[r2SCAN meta-GGA] CrZn₂O₄ (Imma, #74): average spin moment per Cr atom including induced moments = 2 μ_B
[r2SCAN meta-GGA] AuPt₄Ba₈ (Cm, #8): ⟨V_Bader⟩(Ba) = 40.9 Å^3, ⟨V_Bader⟩(Pt) = 47.3 Å^3, ⟨V_Bader⟩(Au) = 52.7 Å^3
[r2SCAN meta-GGA] In₃Au₂Sr₃ (Cmcm, #63): (ρλ)_max (worst transport axis) = 40.1 ×10⁻¹⁶ Ω m²
[r2SCAN meta-GGA] ZnBi₂Ba₃O₉ (P-3m1, #164): calculated band gap E_g = 0.00 eV
[r2SCAN+rVV10] NpTl₅S₅ (P-1, #2): energy above the convex hull = 110 meV per atom, atomization energy per atom = 3.65 eV/atom, ρ = 7.62 g/cm3, SOC-corrected formation energy = -0.680 eV/atom
[r2SCAN meta-GGA] Nb₄InO₅F (P4/mmm, #123): atomic volume = 13.4 Å³ per atom
[r2SCAN+U] Fe₅O₈ (C2/m, #12): modulus of rigidity = 50.1 GPa, Young modulus = 135 GPa, Poisson ratio (ν) = 0.35, ρ = 4.82 g/cm3, bulk modulus B = 141 GPa, universal anisotropy factor A_U = 2.5
[r2SCAN meta-GGA] GaZnCuSe₃ (Cm, #8): Zn quadrupolar coupling constant C_Q (absolute value) = 4.38 MHz, maximum zinc nuclear quadrupole resonance (NQR) frequency = 1.17 MHz, zz component of the Ga electric-field-gradient tensor in its principal axis system = -3.82 ×10²¹ V/m², EFG asymmetry parameter η at the Ga site = 0.41, Ga quadrupolar coupling constant C_Q (absolute value) = 15.8 MHz, maximum gallium nuclear quadrupole resonance (NQR) frequency = 8.11 MHz